triclinic LiV4OF11 (space group P1, no. 1)
functional: r2SCAN+U
m* of holes at 19° from the a-axis: 3.8 mₑ
hole effective mass at 20° from the b axis: 4.9 mₑ

monoclinic C10H6N2S2 (space group C2/c, no. 15)
functional: r2SCAN+rVV10
valence-band hole effective mass at an angle of 2° to c: 1.6 mₑ
hole effective mass along the b axis: 2.5 mₑ

monoclinic Cr2Ge2O7 (space group C2/m, no. 12)
functional: r2SCAN+U
hole effective mass along the b axis: 2.6 mₑ
hole effective mass at 22° from the c* axis: 9.2 mₑ
hole effective mass at 12° from [10−1]: 43 mₑ

tetragonal BaMn2(PO4)2 (space group I41/acd, no. 142)
functional: r2SCAN+U
m* of holes parallel to the (001) plane: 3.0 mₑ
m_h* along c: 8.9 mₑ

monoclinic Na2ZnPd2O6 (space group C2/m, no. 12)
functional: r2SCAN
hole effective mass at 17° from [10−1]: 2.4 mₑ
hole effective mass along the b axis: 4.0 mₑ
hole effective mass at 12° from [101]: 14 mₑ

ScZrV2O6 (space group P1)
functional: r2SCAN+U
valence-band hole effective mass at an angle of 2° to c: 3.9 mₑ
hole effective mass at 25° from the b axis: 40 mₑ

monoclinic lithium tellurite (space group C2/c, no. 15)
functional: r2SCAN+rVV10
hole effective mass at 14° from [10−1]: 3.2 mₑ
hole effective mass along the b axis: 4.0 mₑ
valence-band hole effective mass at an angle of 34° to the reciprocal axis a*: 8.8 mₑ

orthorhombic iron(III) oxyfluoride (space group Pnma, no. 62)
functional: r2SCAN+U
hole effective mass along the b axis: 1.4 mₑ
hole effective mass along the a axis: 10 mₑ

monoclinic K3GaS3 (space group C2/m, no. 12)
functional: r2SCAN+rVV10
hole effective mass along the b axis: 2.4 mₑ
valence-band hole effective mass at an angle of 7° to the reciprocal axis a*: 4.0 mₑ
valence-band hole effective mass at an angle of 7° to c: 10 mₑ

rhombohedral Rb3Na3CaBr8 (space group R-3m, no. 166)
functional: r2SCAN+rVV10
m* of holes parallel to the (001) plane: 2.9 mₑ
m_h* along c: 7.2 mₑ

rhombohedral Bi3ScO6 (space group R-3, no. 148)
functional: r2SCAN
m* of holes parallel to the (001) plane: 1.3 mₑ
m_h* along c: 4.0 mₑ

trigonal Rb3Sr2CaCl9 (space group P-3m1, no. 164)
functional: r2SCAN+rVV10
m* of holes parallel to the (001) plane: 2.6 mₑ
m_h* along c: 2.8 mₑ